Simulation summary

Crystal  Space group  experiment  Method  Longitudinal sound speed of a polycrystal [km/s]  Shear sound speed of a polycrystal [km/s]  Debye temperature from the elastic constants [K]
magnesium tetraboride  Pnma, no. 62  -  r2SCAN, from the elastic constants  11.33  6.88  1063
Li2PdO3  C2/m, no. 12  -  r2SCAN, from the elastic constants  6.30  3.58  566
HgBeSe2  I-42d, no. 122  -  r2SCAN, from the elastic constants  3.88  2.08  243
TiSn2O6  P4_2/mnm, no. 136  -  r2SCAN+U+rVV10, from the elastic constants  7.68  4.12  594
BeSiBiP  Cc, no. 9  -  r2SCAN, from the elastic constants  5.10  3.10  366
SrNi4O8  R-3m  -  r2SCAN+U, from the elastic constants  6.19  3.42  461
ZnInGaSe4  I-4  -  r2SCAN+rVV10, from the elastic constants  3.75  2.10  235
K2SiN2  Ibam  -  r2SCAN, from the elastic constants  5.26  2.80  316
Cr2O(PO4)  Pnma, no. 62  -  r2SCAN+U, from the elastic constants  8.00  4.37  649
lithium nickel vanadate  Imma, no. 74  -  r2SCAN+U, from the elastic constants  7.34  4.05  626
langasite-type BTGS  -  -  r2SCAN, from the elastic constants  5.51  2.99  408
ruthenium tetraphosphide  C222_1, no. 20  -  r2SCAN, from the elastic constants  8.10  4.95  643
MgBeTe2  I-42d, no. 122  -  r2SCAN+rVV10, from the elastic constants  4.25  2.29  250
CaZnSn2As4  I-4  -  r2SCAN+rVV10, from the elastic constants  3.91  1.72  189
CsCuO2  Cmcm, no. 63  -  r2SCAN, from the elastic constants  3.48  1.73  178
huanzalaite (magnesium tungstate)  -  -  r2SCAN+U, from the elastic constants  5.95  3.19  473
MgGaAlS4  I-4, no. 82  -  r2SCAN+rVV10, from the elastic constants  5.39  2.99  350
zincblende magnesium telluride  -  -  r2SCAN, from the elastic constants  3.86  1.92  196
lutetium sulfide  R-3c, no. 167  Debye temperature = 266 K (ε, Al2O3 structure)  r2SCAN, from the elastic constants  4.52  2.35  273
titanium dioxide-II  Pbcn, no. 60  TiO2 (rutile, P42/mnm): longitudinal speed of sound = 9.2 km/s (single crystal, 298 K, Hill average from single-crystal constants, Brillouin scattering), transverse speed of sound = 5.4 km/s (single crystal), Debye temperature = 740 K (298 K, calorimetric, heat capacity)  r2SCAN, from the elastic constants  9.04  4.66  712
Be4Se3S  P-4m2, no. 115  -  r2SCAN+rVV10, from the elastic constants  6.54  3.94  508
CaMg3SiN4  I4_1/a, no. 88  -  r2SCAN, from the elastic constants  8.76  5.04  725
chalcopyrite BeSnP2  -  -  r2SCAN, from the elastic constants  6.20  3.73  451
NaNb2O4(AsO4)  P2_1/c, no. 14  -  r2SCAN, from the elastic constants  5.38  3.06  422